DFT results

CdTl<sub>3</sub>Sb (P2<sub>1</sub>/m, monoclinic) by HISS => calculated band gap E<sub>g</sub> 0.00 eV
Mg<sub>4</sub>Sr (I4/m, tetragonal), (110) face, 15.2-Å-thick slab by HISS => calculated band gap E<sub>g</sub> 0.00 eV
Y<sub>5</sub>LaP<sub>6</sub> (C2/m, monoclinic) by HSE06 hybrid DFT => calculated band gap E<sub>g</sub> 0.00 eV
Ni2InGa2 (P-3m1), (0001) surface, 9.7 Å film by HSE06 hybrid DFT => calculated band gap E<sub>g</sub> 0.00 eV
Bi<sub>2</sub>ZnO<sub>6</sub> (P-31m, trigonal), (11-20) face, 10.9-Å-thick slab by optPBE-vdW => calculated band gap E<sub>g</sub> 0.75 eV; vs expt.: bulk Bi2ZnO6 (P42/mnm): optical gap 1.7 eV (diffuse reflectance)
GaNa<sub>2</sub>KH<sub>6</sub> (Fm-3m, cubic) by GW (G0W0 from HSE06) => calculated band gap E<sub>g</sub> 3.79 eV
InIrY<sub>2</sub> (P4/mmm, tetragonal), (110) face, 12.1-Å-thick slab by HISS => calculated band gap E<sub>g</sub> 0.00 eV
Mo<sub>3</sub>TaSe<sub>2</sub>S<sub>4</sub>Te<sub>2</sub> (Cm, monoclinic) by HSE06+D3(BJ) => calculated band gap E<sub>g</sub> 0.00 eV
Ni<sub>2</sub>Pt<sub>6</sub>Nb, (100) slab, around 11 Å in thickness, indices relative to the ordered structure's axes by HSE06 hybrid DFT => calculated band gap E<sub>g</sub> 0.00 eV
PtSnO<sub>4</sub> (C2/m, monoclinic) by HSE06+D3 => calculated band gap E<sub>g</sub> 3.86 eV
In<sub>4</sub>Hf<sub>3</sub> (P4/mbm, tetragonal) by HSE06 hybrid DFT => calculated band gap E<sub>g</sub> 0.00 eV
PbTlBr<sub>3</sub> (Cmcm, orthorhombic), (110) face, 12.4-Å-thick slab by HISS+SOC => calculated band gap E<sub>g</sub> 3.27 eV
Pd<sub>2</sub>Cr<sub>2</sub>C, (10-11) slab, slab thickness of about 7 Å, indexed in the ordered cell, Cr atoms nearest the surface replaced with Mn by DFT (PBEsol) (remark: doubtful) => calculated band gap E<sub>g</sub> 0.00 eV
Pt<sub>2</sub>Ir (P-3m1, trigonal), (10-10) face, 7.2-Å-thick slab by DFT (PBEsol) => calculated band gap E<sub>g</sub> 0.00 eV
Ni<sub>2</sub>W (Immm, orthorhombic), (110) face, 6.4-Å-thick slab by DFT (PBEsol) => calculated band gap E<sub>g</sub> 0.00 eV
ordered In<sub>0.25</sub>Al<sub>0.75</sub>P<sub>0.75</sub>Sb<sub>0.25</sub> (R3m, rhombohedral), (11-20) face, 8.1-Å-thick slab by HSEsol => calculated band gap E<sub>g</sub> 1.57 eV
Ag<sub>3</sub>CuZn<sub>4</sub> (R-3m, rhombohedral) by r2SCAN meta-GGA => calculated band gap E<sub>g</sub> 0.00 eV
ZrYAs (I4/mmm, tetragonal), (100) face, 4.0-Å-thick slab by HSE06 hybrid DFT => calculated band gap E<sub>g</sub> 0.00 eV
Mg<sub>2</sub>PtGdLa<sub>5</sub> (Amm2, orthorhombic) by r2SCAN+SOC => calculated band gap E<sub>g</sub> 0.00 eV
SnNi<sub>2</sub>Sb (P-6m2, hexagonal), (11-20) face, 3.9-Å-thick slab by HSE12s => calculated band gap E<sub>g</sub> 0.00 eV
SnLaMg<sub>2</sub>Ge, (100) slab, ca. 9 Å thick, outermost magnesium exchanged for aluminum by HISS => calculated band gap E<sub>g</sub> 0.00 eV
Au<sub>3</sub>Mn, (100) slab, ca. 8 Å thick, outermost gold exchanged for copper by HSE12s => calculated band gap E<sub>g</sub> 0.00 eV
Mo<sub>2</sub>WNb<sub>2</sub>S<sub>10</sub> (Cm, monoclinic), two-dimensional structure, layer count 1 by HSEsol => calculated band gap E<sub>g</sub> 0.00 eV
SrLa2Sn2 (P4/mbm), (100) surface, 13.5 Å film by DFT (PBEsol) => calculated band gap E<sub>g</sub> 0.00 eV